[binary-encounter-Bethe (BEB) theory on G0W0 levels//ωB97X-D3(BJ)] gaseous SiCl2(SH), name: dichloro(sulfanyl)silicon (remark: not checked against measurements): total ionization cross section at an incident electron energy of 70 eV = 14.0 Å², total ionization cross section at an incident electron energy of 100 eV = 13.2 Å², total ionization cross section at an incident electron energy of 200 eV = 9.92 Å², total ionization cross section at an incident electron energy of 500 eV = 5.57 Å², total ionization cross section at an incident electron energy of 1000 eV = 3.31 Å²
[binary-encounter-Bethe (BEB) theory on G0W0 levels//ωB97X-D3(BJ)] gaseous AlMe2(OtBu), name: (tert-butoxo)dimethylaluminium (remark: not checked against measurements): total ionization cross section at an incident electron energy of 70 eV = 23.0 Å², total ionization cross section at an incident electron energy of 100 eV = 22.2 Å², total ionization cross section at an incident electron energy of 200 eV = 17.5 Å², total ionization cross section at an incident electron energy of 500 eV = 10.2 Å², total ionization cross section at an incident electron energy of 1000 eV = 6.15 Å²
[binary-encounter-Bethe (BEB) theory on G0W0 levels//ωB97X-D3(BJ)] gaseous SH(OMe), name: hydrido(methoxo)sulfur (remark: not checked against measurements): total ionization cross section at an incident electron energy of 70 eV = 8.73 Å², total ionization cross section at an incident electron energy of 100 eV = 8.52 Å², total ionization cross section at an incident electron energy of 200 eV = 6.79 Å², total ionization cross section at an incident electron energy of 500 eV = 3.99 Å², total ionization cross section at an incident electron energy of 1000 eV = 2.42 Å²
[binary-encounter-Bethe (BEB) theory on G0W0 levels//ωB97X-D3(BJ)] gaseous RuOI2, name: diiodooxoruthenium (remark: not checked against measurements; a ground state's spin is unsure): total ionization cross section at an incident electron energy of 70 eV = 17.4 Å², total ionization cross section at an incident electron energy of 100 eV = 16.4 Å², total ionization cross section at an incident electron energy of 200 eV = 12.6 Å², total ionization cross section at an incident electron energy of 500 eV = 7.28 Å², total ionization cross section at an incident electron energy of 1000 eV = 4.38 Å²
[binary-encounter-Bethe (BEB) theory on Hartree-Fock orbitals with an ωB97M-V threshold] gaseous LaCl3(PMe3), name: trichloro(trimethylphosphine)lanthanum (remark: not checked against measurements): total ionization cross section at an incident electron energy of 70 eV = 26.2 Å², total ionization cross section at an incident electron energy of 100 eV = 25.1 Å², total ionization cross section at an incident electron energy of 200 eV = 19.4 Å², total ionization cross section at an incident electron energy of 500 eV = 11.1 Å², total ionization cross section at an incident electron energy of 1000 eV = 6.68 Å²
[binary-encounter-Bethe (BEB) theory on G0W0 levels//ωB97X-D3(BJ)] gaseous RhMe(CO)2, name: dicarbonyl(methyl)rhodium (remark: not checked against measurements): total ionization cross section at an incident electron energy of 70 eV = 16.0 Å², total ionization cross section at an incident electron energy of 100 eV = 15.9 Å², total ionization cross section at an incident electron energy of 200 eV = 13.1 Å², total ionization cross section at an incident electron energy of 500 eV = 7.99 Å², total ionization cross section at an incident electron energy of 1000 eV = 4.91 Å²
[binary-encounter-Bethe (BEB) theory on G0W0 levels//ωB97X-D3(BJ)] gaseous MoF2Cl2, name: dichlorodifluoromolybdenum (remark: not checked against measurements): total ionization cross section at an incident electron energy of 70 eV = 13.2 Å², total ionization cross section at an incident electron energy of 100 eV = 13.2 Å², total ionization cross section at an incident electron energy of 200 eV = 10.9 Å², total ionization cross section at an incident electron energy of 500 eV = 6.67 Å², total ionization cross section at an incident electron energy of 1000 eV = 4.11 Å²
[binary-encounter-Bethe (BEB) theory on G0W0 levels//ωB97X-D3(BJ)] gaseous Sc(OH)(OiPr)2, name: hydroxodiisopropoxoscandium (remark: not checked against measurements): total ionization cross section at an incident electron energy of 70 eV = 27.2 Å², total ionization cross section at an incident electron energy of 100 eV = 26.9 Å², total ionization cross section at an incident electron energy of 200 eV = 21.8 Å², total ionization cross section at an incident electron energy of 500 eV = 13.0 Å², total ionization cross section at an incident electron energy of 1000 eV = 7.92 Å²